| formula | space group | case | method | result |
|---|---|---|---|---|
| PtPd9Bi2 | P4/mmm | Ni substituting for Pd (site 2 of 4), 1 in 18 | BEEF-vdW | near-Fermi-level density of states (DOS, window half-width ≈ 0.4 eV) 1.026 states/eV per atom |
| NbMoS2Se2 | Pmm2 | Va_S^0 (next to 2 Mo and 1 Nb), calculated in a cell of 24 atoms | GFN1-xTB (tight binding) | near-Fermi-level density of states (DOS, window half-width ≈ 0.4 eV) 0.885 states/eV per atom |
| Ti | P6/mmm | Li substituting for Ti (14-fold site), 5.56% Li | GGA-PBEsol | near-Fermi-level density of states (DOS, window half-width ≈ 0.4 eV) 1.123 states/eV per atom |
| AgAu5O4 | C2/m | - | r2SCAN meta-GGA | near-Fermi-level density of states (DOS, window half-width ≈ 0.4 eV) 0.391 states/eV per atom; mixing enthalpy with respect to R-3m Ag3O2 and R-3m Au3O2 -20.68 meV per atom |
| La6AuGa | C2/m | - | r2SCAN+SOC | near-Fermi-level density of states (DOS, window half-width ≈ 0.4 eV) 0.969 states/eV per atom |
| La3Pt4Ge2 | C2/m | - | BEEF-vdW | near-Fermi-level density of states (DOS, window half-width ≈ 0.4 eV) 0.685 states/eV per atom |
| NbPd14Ag | P4/mmm | Nb_Pd^0 (site 5 of 5), calculated in a cell of 32 atoms | vdW-DF | near-Fermi-level density of states (DOS, window half-width ≈ 0.4 eV) 0.798 states/eV per atom |
| Hf5Te8 | C2/m | Br_Te (site 1 of 3), 1/16 substitution | rev-vdW-DF2 | near-Fermi-level density of states (DOS, window half-width ≈ 0.4 eV) 0.519 states/eV per atom |
| HfSnS2Te2 | P3m1 | - | r2SCAN+rVV10 | near-Fermi-level density of states (DOS, window half-width ≈ 0.4 eV) 0.182 states/eV per atom |
| Ni7B3 | P63mc | neutral B vacancy, 40-atom cell | GGA-PBEsol | near-Fermi-level density of states (DOS, window half-width ≈ 0.4 eV) 0.715 states/eV per atom |
| MgIrZn | C2/m | Mg_Zn^0, calculated in a cell of 36 atoms | GGA-PBEsol | near-Fermi-level density of states (DOS, window half-width ≈ 0.4 eV) 0.559 states/eV per atom |
| NbMnRu2 | P4/mmm | - | GGA-PBEsol | near-Fermi-level density of states (DOS, window half-width ≈ 0.4 eV) 0.658 states/eV per atom; spin polarisation of the electronic states near the Fermi level 25.17 %; highest spin magnetic moment among all atomic sites 3.294 μB |